Computed values

Cr2TaW (P4/mmm)
functional: DFT (r2SCAN)
density of states within about 0.4 eV of the Fermi level: 0.598 states/eV per atom

AlCu3Ga4La2 (P-4m2), Hf on the La site, substituted fraction x = 1/8
functional: hybrid DFT (HSE06)
density of states within about 0.4 eV of the Fermi level: 0.357 states/eV per atom

Ti2PtCuAl2 (P-6m2)
functional: DFT (PBEsol)
density of states within about 0.4 eV of the Fermi level: 0.815 states/eV per atom

AgCu5 (P4/mmm)
functional: optPBE-vdW
density of states within about 0.4 eV of the Fermi level: 0.308 states/eV per atom

Hf3NbS8 (P-3m1)
functional: DFT (r2SCAN)
density of states within about 0.4 eV of the Fermi level: 0.203 states/eV per atom

AlLa2Pt4Si3 (C222), In on the Si site (4-fold site), substituted fraction x = 1/9
functional: hybrid DFT (HSE06)
density of states within about 0.4 eV of the Fermi level: 0.412 states/eV per atom

BaSnZn (P63/mmc), Ga on the Zn site, substituted fraction x = 1/8
functional: HSE03
density of states within about 0.4 eV of the Fermi level: 0.330 states/eV per atom

In3Al2P5 (C2/m)
functional: HSE12s
density of states within about 0.4 eV of the Fermi level: 0.347 states/eV per atom

Ca5Ge3 (I4/mcm), neutral missing Ca atom (4-fold site), calculated in a cell of 32 atoms
functional: optB88-vdW
remark: doubtful: the average over energy may be far from the value at the Fermi level itself, and can even change the other way
density of states within about 0.4 eV of the Fermi level: 0.598 states/eV per atom

NbS7SeW3 (Cm), Sb on the S site (site 4 of 7), substituted fraction x = 1/14
functional: HSE12
density of states within about 0.4 eV of the Fermi level: 0.169 states/eV per atom

C7Mo2NbTa4 (Cm), neutral antisite Mo on the Ta sublattice (site 3 of 4), calculated in a cell of 42 atoms
functional: hybrid DFT (HSE06)
density of states within about 0.4 eV of the Fermi level: 0.287 states/eV per atom

InNb6Ru (Pm-3), Ir on the Ru site, substituted fraction x = 1/4
functional: vdW-DF-cx
density of states within about 0.4 eV of the Fermi level: 0.840 states/eV per atom

BIr2Zn2 (P4/mbm), neutral missing Ir atom, calculated in a cell of 40 atoms
functional: HISS
density of states within about 0.4 eV of the Fermi level: 0.233 states/eV per atom

LaP2Rh2 (P3221), neutral Rh self-interstitial, calculated in a cell of 30 atoms
functional: DFT (PBEsol)
density of states within about 0.4 eV of the Fermi level: 0.482 states/eV per atom

AuGa2Pt (P-3m1), neutral missing Ga atom, calculated in a cell of 36 atoms
functional: DFT (r2SCAN)
density of states within about 0.4 eV of the Fermi level: 0.325 states/eV per atom

GdOs2Si2 (I4/mmm), Au on the Os site, substituted fraction x = 1/10
functional: DFT (r2SCAN)
density of states within about 0.4 eV of the Fermi level: 0.455 states/eV per atom
spin polarisation near the Fermi level: -6.15 %
net spin moment of the cell: 35.64 μB
largest spin moment on one atom: 6.815 μB

Cr3Mn2V3 (Pmmm), Sn on the Cr site (next to 2 Cr and 6 V), substituted fraction x = 1/12
functional: SOGGA
density of states within about 0.4 eV of the Fermi level: 0.668 states/eV per atom

CoGaY (P31m), In on the Ga site, substituted fraction x = 1/9
functional: hybrid DFT (HSE06)
remark: doubtful: the cells may differ in a second way, such as a distortion that only some of them made, so their differences needn't come from the stated change
density of states within about 0.4 eV of the Fermi level: 0.489 states/eV per atom

Ir5Ti6 (Cmmm), neutral Ir self-interstitial, calculated in a cell of 33 atoms
functional: hybrid DFT (HSE06)
density of states within about 0.4 eV of the Fermi level: 0.475 states/eV per atom

Fe6CoSi (P4/mmm)
functional: DFT (PBEsol)
density of states within about 0.4 eV of the Fermi level: 0.875 states/eV per atom
spin polarisation near the Fermi level: -8.40 %
largest spin moment on one atom: 2.431 μB

GdInNi4 (F-43m)
functional: AM05+U
density of states within about 0.4 eV of the Fermi level: 0.763 states/eV per atom
spin polarisation near the Fermi level: 6.54 %
largest spin moment on one atom: 6.921 μB

Mg2Pt9Ru (P4/mmm)
functional: hybrid DFT (HSE06)
density of states within about 0.4 eV of the Fermi level: 0.624 states/eV per atom

CoSiZr (Cmcm)
functional: r2SCAN+rVV10
density of states within about 0.4 eV of the Fermi level: 0.526 states/eV per atom

CoIn6 (P4/mmm)
functional: hybrid DFT (HSE06)
density of states within about 0.4 eV of the Fermi level: 0.499 states/eV per atom